Calculated properties

Crystal & Case & Functional & Remark & kB T² d ln k_des/dT for molecular desorption at 250 °C [eV] & log10 A (s⁻¹), molecular desorption, 250 °C & log10(k_des/s⁻¹) for molecular desorption at 150 °C & log10(k_des/s⁻¹) for molecular desorption at 250 °C \\
\hline
chlorinated monoclinic HfO2(-111) surface with 2.3 terminal and 6.9 bridging Cl atoms per nm² & butanethiol adsorbed, 1.31 nm² supercell & transition-state theory on r2SCAN+rVV10 & not checked against measurements; includes the strain of a crowded layer & 0.42 & 16.9 & 11.9 & 12.9 \\